Calculated properties

Crystal  Symmetry  System  Functional  Remark  E_surf [J m⁻²]
IrNi (10-10)  #166  6.1 Å thick layer  rev-vdW-DF2  doubtful: it includes the strain energy of another functional's geometry  2.8
Cu2AlTeSe2 (100)  #36  5.9 Å thick layer  hybrid DFT (HSE06)  doubtful: it includes the strain energy of another functional's geometry  0.3
Al3P2Sb (100)  #44  12.1 Å thick layer  hybrid DFT (HSE06)  -  0.8
AuCuIn4 (101)  #123  3.7 Å thick layer  DFT (PBEsol)  -  0.7
Mg4La2PtCu  Amm2  (010) surface, 4.3 Å film  PET-OMAD-S (machine-learned potential)  -  0.8
TaPt2 (001)  #139  12.6 Å thick layer  PET-MAD-S 1.6 (machine-learned potential)  -  2.3
PbMn2O6  P-31m  (11-20) surface, 9.8 Å film  hybrid DFT (HSE06)  not the ground state; doubtful: it includes the strain energy of another functional's geometry  1.9
CdSnGe2O6 (010)  #15  10.0 Å thick layer  SG4  doubtful: it includes the strain energy of another functional's geometry  0.3
Na2Li2CaBi2 (11-20)  #166  12.3 Å thick layer  DFT-LDA  doubtful: it includes the strain energy of another functional's geometry  0.5
AgCuAl4  P3m1  (11-20) surface, 7.1 Å film  DFT (r2SCAN)  -  1.1
AlBAs2 (11-20)  #160  7.3 Å thick layer  HISS  doubtful: it includes the strain energy of another functional's geometry  0.7
In4AlP2Sb3 (100)  #5  19.5 Å thick layer  PBEsol+D3  doubtful: it includes the strain energy of another functional's geometry  0.9
TlAt  Fm-3m  (001) surface, 14.0 Å film  r²SCAN+rVV10+SOC  -  0.2
AgHg2BSe4  I-4  (100) surface, 8.6 Å film  DFT (r2SCAN)  -  0.3
Ag6InAl (11-20)  #148  11.5 Å thick layer  DFT-LDA  doubtful: it includes the strain energy of another functional's geometry  1.0
LiAgSO4 (100)  #82  5.1 Å thick layer  WC  doubtful: it includes the strain energy of another functional's geometry  0.4
TbRh2B2C (100)  #139  5.6 Å thick layer  DFT (PBEsol)  -  2.2
V5MnRu4 (110)  #123  8.3 Å thick layer  hybrid DFT (HSE06)  doubtful: it includes the strain energy of another functional's geometry  2.7
RuPtNi3Al5 (110)  #99  6.3 Å thick layer  DFT (PBEsol)  -  1.8
In5As3Sb2  C2/m  (100) surface, 9.3 Å film  HISS+SOC  doubtful: it includes the strain energy of another functional's geometry  0.4
CaPd2PAs (100)  #107  6.3 Å thick layer  rMS-RPBEl  doubtful: it includes the strain energy of another functional's geometry  0.8
CsRb4F5  C2/m  (010) surface, 8.0 Å film  DFT-LDA  doubtful: it includes the strain energy of another functional's geometry  0.5
AgZn4 (001)  #12  11.0 Å thick layer  hybrid DFT (HSE06)  doubtful: it includes the strain energy of another functional's geometry  0.9
Na2ThP2 (11-20)  #164  10.9 Å thick layer  r²SCAN-L  doubtful: it includes the strain energy of another functional's geometry  0.9
Sr2Zn3O5  Immm  (010) surface, 6.3 Å film  r²SCAN+D3(BJ)  -  1.1
Y3PdCu2 (110)  #123  4.9 Å thick layer  mBEEF  doubtful: it includes the strain energy of another functional's geometry  1.0
USbSe (100)  #129  4.1 Å thick layer  DFT (r2SCAN)  -  0.6
LaZrCu (001)  #63  7.4 Å thick layer  DFT (PBEsol)  -  1.3
CdHg4S2Se3 (100)  #44  6.4 Å thick layer  PET-OMAD-S+D3(BJ) (machine-learned potential)  -  0.5
HfGeO4 (101)  #88  13.2 Å thick layer  DFT (PBEsol)  -  1.7
Mn4RhCo3 (100)  #139  4.0 Å thick layer  AM05  doubtful: it includes the strain energy of another functional's geometry  3.1
LaSc2Ga4  Immm  (001) surface, 8.8 Å film  MACE-MPA-0 (machine-learned potential)  -  1.0